First-principles data

When a Ga atom (bonded to 5 O; 2.92 Å from the defect) at an O vacancy holding one H (charge -1; as H on metal; the missing O was bonded to 3 In; nearest metals In at 1.6 Å, In at 2.1 Å, In at 2.2 Å, Ga at 2.9 Å and Ga at 3.5 Å) in InGaZnO$_{4}$ quenched into the amorphous state at 3 K ps⁻¹ is calculated with LAK on r2SCAN geometries (remark: such values missed their lab check; a learned potential made the glass; metals trap two of the electrons, and in HSE06 such forms are almost never as stable as charge +1), the ⁷¹Ga quadrupolar coupling constant C_Q is -15.2 MHz. When the reaction O-H* + SiHCl3 → O-SiHCl2* + HCl on non-crystalline SiO$_{2}$ with 4.1 surface OH groups per square nanometer (1.45 nm² cell, gas at 10 Pa) is calculated with transition-state theory on HSE06-D3(BJ)//r2SCAN+rVV10 (remark: not checked against measurements; one patch of a glass that a learned potential made; the reference surface relaxed to a lower form; the slab has a lower form), the E$_{a}$,des of the gaseous product at 250 °C (Arrhenius) is 0.32 eV and the 250 °C desorption rate constant of the gaseous product, as log10(k/s⁻¹) is 12.3. When an ordered monolayer of the phosphonic acid C11H23O3P (R-PO(OH)2 → RPO3H* + H*, R = undec-10-enyl, H* on a surface anion) on ($\bar{1}$11) face of bare monoclinic HfO$_{2}$ is calculated with optB88-vdW on rev-vdW-DF2 geometries (remark: this kind of calculation missed its lab check; at one density or more, a proton has passed between the heads, so the equation gives their average form; at one density or more, protons moved, so the layer isn't quite the equation's product), the optimal packing density in terms of energy per molecule, comparing 2.29 and 4.58 is 2.29 molecules/nm². When the dissociation of adsorbed SiBr$_{3}$CH$_{3}$ into adsorbed SiBr$_{2}$CH$_{3}$ and Br on Mo(110) is calculated with harmonic transition-state theory on r2SCAN+rVV10//rev-vdW-DF2 (remark: the same calculation in rev-vdW-DF2 missed its lab check on barriers; further bonds break past the saddle), the decadic logarithm of the forward rate coefficient in s⁻¹ at 200 °C is 12.4, the decadic logarithm of the forward rate coefficient in s⁻¹ at 300 °C is 12.5, the decadic logarithm of the forward rate coefficient in s⁻¹ at 400 °C is 12.5, the log10 k$_{b}$ (s⁻¹ per site, unit coverages) at 300 °C is -0.1 and the log₁₀ of the surface reaction probability per collision from the gas phase at 300 °C is 0.0. We ran rev-vdW-DF2 on the reaction CCHC(C)CHCHCC* → CCHCHC(C)CHC* + C* on Ru(0001) (remark: this method missed its lab check) and found that its forward activation barrier from the adsorbed reactant is 0.99 eV. When butanethiol adsorbed on Si(100)-(2×1) with one Si–NH$_{2}$ and one Si–H per dimer and all Si–NH$_{2}$ sites along the same edge of the row (1.18 nm² cell) is calculated with rev-vdW-DF2//r2SCAN+rVV10 (remark: not checked against measurements), the molecular adsorption energy (negative if bound) is -0.53 eV. When interstitial C paired with Rh substituting for Cu in copper (Cu) (Fm$\bar{3}$m, cubic) (108-site supercell) is calculated with PBEsol on rescaled r2SCAN geometries (remark: not checked against measurements; only an order of magnitude, with no vibrational entropy), the equilibrium log₁₀[c$_{pair}$/(c$_{1}$ c$_{2}$)] in dilute solution at 100 °C (c$_{1}$ and c$_{2}$ for unpaired atoms, all concentrations per host atom) is 8.0 and the equilibrium log₁₀[c$_{pair}$/(c$_{1}$ c$_{2}$)] in dilute solution at 400 °C (c$_{1}$ and c$_{2}$ for unpaired atoms, all concentrations per host atom) is 4.8.